compound	symmetry	theory	phonon free energy F_ph(50 K) [meV/atom]	phonon free energy F_ph(100 K) [meV/atom]	phonon free energy F_ph(200 K) [meV/atom]	phonon free energy F_ph(298 K) [meV/atom]	phonon free energy F_ph(600 K) [meV/atom]	phonon free energy F_ph(1000 K) [meV/atom]
Al2CaO8Si2	P-3c1, trigonal	r²SCAN	93	92	86	74	7	-134
Cs4U(SCN)8	P4/n	r2SCAN+rVV10	79	73	53	24	-99	-314